Compound & Symmetry & System & Theory & Calculated E$_{g}$^dir [eV] \\
\hline
TlGaSeTe & No. 160 & isolated sheet, 1-layer slab & PBEsol+D3 & 1.485 \\